Relaxed structures from a DFT study of these cases:
- interstitial F in ZrSi2 (Cmcm)
- F on Zr's site in ZrSi2 (Cmcm)
- off-center F on Si's site in ZrSi2 (Cmcm)

They can include metastable forms and reference structures, such as a clean host or a free molecule. Learned potentials proposed many of the starting structures, and made any amorphous part.

A periodic cell (FSi143Zr72), relaxed in r2SCAN:
216
Lattice="-11.0661 0 10.9963 -11.0661 0 -10.9963 0 -14.8708 10.9963" pbc="T T T"
Si -12.91 -0.798 -8.229
Si -9.221 -0.761 -8.249
Si -12.91 -3.719 -6.405
Si -9.22 -3.713 -6.41
Zr -11.06 -1.577 -6.408
Si -11.057 -8.206 -4.588
Zr -12.91 -5.87 -4.572
Zr -9.224 -5.861 -4.576
Si -11.068 -3.727 -4.576
Si -16.604 -0.766 -4.577
Si -12.91 -0.773 -4.577
Si -9.217 -0.766 -4.577
Si -5.534 -0.761 -4.58
Si -11.068 -6.712 -2.726
Si -16.598 -3.718 -2.743
Si -12.91 -3.72 -2.745
Si -9.223 -3.718 -2.743
Si -5.533 -3.715 -2.749
Zr -14.756 -1.577 -2.748
Zr -11.065 -1.577 -2.748
Zr -7.372 -1.577 -2.747
Zr -11.051 -13.255 -0.916
Si -9.262 -11.134 -0.916
Si -14.719 -8.318 -0.916
Si -11.102 -8.318 -0.916
Si -7.363 -8.188 -0.916
Zr -16.605 -5.859 -0.916
Zr -12.91 -5.872 -0.916
Zr -9.216 -5.859 -0.916
Zr -5.525 -5.859 -0.916
Si -14.756 -3.728 -0.916
Si -11.065 -3.728 -0.916
Si -7.377 -3.726 -0.916
Si -3.69 -3.722 -0.916
Si -20.289 -0.754 -0.916
Si -16.604 -0.765 -0.916
Si -12.91 -0.773 -0.916
Si -9.217 -0.765 -0.916
Si -5.532 -0.754 -0.916
Si -1.844 -0.743 -0.916
Si -7.367 -11.139 0.92
Zr -9.19 -8.984 0.923
Si -14.753 -6.712 0.893
Si -11.068 -6.712 0.893
Si -7.37 -6.658 0.92
Si -16.598 -3.718 0.91
Si -12.91 -3.72 0.912
Si -9.223 -3.718 0.91
Si -5.533 -3.715 0.916
Si -1.844 -3.712 0.921
Zr -18.449 -1.577 0.914
Zr -14.756 -1.577 0.915
Zr -11.065 -1.577 0.915
Zr -7.372 -1.577 0.914
Zr -3.693 -1.584 0.921
Si -14.822 -11.11 0.977
Si -10.999 -11.11 0.977
Zr -12.91 -8.999 0.98
Zr -7.376 -13.294 2.749
Si -12.91 -11.165 2.721
Si -5.535 -11.156 2.749
Si -16.587 -11.146 2.735
Si -9.234 -11.146 2.735
Zr -16.597 -5.861 2.743
Zr -12.91 -5.87 2.739
Zr -9.224 -5.861 2.743
Si -14.753 -3.727 2.743
Si -11.068 -3.727 2.743
Si -16.604 -0.766 2.745
Si -12.91 -0.773 2.745
Si -9.217 -0.766 2.745
Si -5.534 -0.761 2.747
Zr -14.752 -13.299 2.759
Zr -11.069 -13.299 2.759
Si -18.451 -8.194 2.752
Si -14.764 -8.206 2.755
Si -11.057 -8.206 2.755
Si -7.37 -8.194 2.752
Si -3.685 -8.2 2.752
Zr -20.292 -5.858 2.753
Zr -5.528 -5.858 2.753
Zr -1.844 -5.86 2.753
Si -18.444 -3.723 2.75
Si -7.377 -3.723 2.75
Si -3.69 -3.723 2.75
Si -12.91 -14.111 4.586
Si -9.221 -14.101 4.584
Si -18.443 -11.145 4.582
Si -14.757 -11.148 4.592
Si -11.064 -11.148 4.592
Si -7.377 -11.145 4.582
Zr -16.603 -9.004 4.588
Zr -12.91 -9.014 4.582
Zr -9.218 -9.004 4.588
Zr -5.537 -9.004 4.576
Si -18.443 -6.657 4.582
Si -14.754 -6.664 4.579
Si -11.067 -6.664 4.579
Si -7.377 -6.657 4.582
Si -3.688 -6.664 4.585
Si -16.601 -3.713 4.577
Si -12.91 -3.719 4.572
Si -9.22 -3.713 4.577
Si -5.535 -3.713 4.586
Zr -18.443 -1.571 4.582
Zr -14.761 -1.577 4.575
Zr -11.06 -1.577 4.575
Zr -7.377 -1.571 4.582
Zr -3.695 -1.577 4.589
Zr -18.442 -13.294 6.414
Zr -14.756 -13.3 6.421
Zr -11.065 -13.3 6.421
Zr -7.379 -13.294 6.414
Zr -3.686 -13.299 6.405
Si -16.601 -11.156 6.415
Si -12.91 -11.16 6.419
Si -9.22 -11.156 6.415
Si -1.844 -11.165 6.443
Si -20.3 -11.146 6.429
Si -5.521 -11.146 6.429
Si -18.436 -8.194 6.412
Si -14.751 -8.2 6.411
Si -11.069 -8.2 6.411
Si -7.385 -8.194 6.412
Si -3.698 -8.206 6.409
Zr -16.594 -5.858 6.411
Zr -12.91 -5.86 6.41
Zr -9.226 -5.858 6.411
Zr -5.531 -5.861 6.42
Si -18.443 -3.723 6.413
Si -14.756 -3.723 6.414
Si -11.065 -3.723 6.414
Si -7.378 -3.723 6.413
Si -3.687 -3.727 6.421
Si -12.91 -0.798 6.397
Si -9.221 -0.761 6.416
Si -12.91 -14.107 8.25
Si -22.065 -11.11 8.187
Si -18.433 -11.139 8.244
Si -7.388 -11.139 8.244
Si -3.755 -11.11 8.187
Zr -20.256 -8.984 8.24
Zr -16.59 -9.002 8.245
Zr -12.91 -9.008 8.246
Zr -9.231 -9.002 8.245
Zr -5.564 -8.984 8.24
Zr -1.844 -8.999 8.183
Si -18.436 -6.658 8.244
Si -14.751 -6.665 8.246
Si -11.07 -6.665 8.246
Si -7.385 -6.658 8.244
Si -12.91 -3.712 8.243
Si -9.222 -3.715 8.247
Zr -14.759 -1.584 8.243
Zr -11.061 -1.584 8.243
Zr -7.383 -1.577 8.249
Si -16.605 -14.101 8.25
Si -9.216 -14.101 8.25
Si -5.525 -14.088 8.254
Si -14.751 -11.148 8.25
Si -11.069 -11.148 8.25
Si -3.687 -6.712 8.271
Zr -18.453 -13.281 10.08
Zr -14.757 -13.297 10.08
Zr -11.064 -13.297 10.08
Zr -7.367 -13.281 10.08
Zr -3.703 -13.255 10.08
F -1.844 -12.087 10.08
Si -16.596 -11.152 10.08
Si -12.91 -11.158 10.08
Si -9.225 -11.152 10.08
Si -5.493 -11.134 10.08
Si -14.75 -8.197 10.08
Si -11.071 -8.197 10.08
Si -7.392 -8.188 10.08
Zr -12.91 -5.858 10.08
Zr -9.23 -5.859 10.08
Si -11.064 -3.722 10.08
Si -7.378 -3.726 10.08
Si -1.844 -14.161 11.947
Si -20.296 -14.088 11.906
Si -16.605 -14.101 11.909
Si -12.91 -14.107 11.91
Si -9.216 -14.101 11.909
Si -5.525 -14.088 11.906
Si -14.751 -11.148 11.91
Si -11.069 -11.148 11.91
Si -7.388 -11.139 11.916
Zr -16.59 -9.002 11.915
Zr -12.91 -9.008 11.914
Zr -9.231 -9.002 11.915
Zr -5.564 -8.984 11.919
Si -14.751 -6.665 11.914
Si -11.07 -6.665 11.914
Si -7.385 -6.658 11.916
Si -9.222 -3.715 11.913
Zr -11.061 -1.584 11.917
Zr -14.756 -13.3 13.739
Zr -11.065 -13.3 13.739
Zr -7.379 -13.294 13.745
Si -12.91 -11.16 13.741
Si -9.22 -11.156 13.745
Si -11.069 -8.2 13.749
Si -11.065 -3.723 13.746
Si -16.599 -14.101 15.576
Si -12.91 -14.111 15.574
Si -9.221 -14.101 15.576
Si -5.533 -14.101 15.58
Si -14.757 -11.148 15.568
Si -11.064 -11.148 15.568
Zr -12.91 -9.014 15.578
Zr -9.218 -9.004 15.572
Si -11.067 -6.664 15.581
Zr -11.069 -13.299 17.401
Si -12.91 -14.161 19.209
Si -9.23 -14.088 19.25
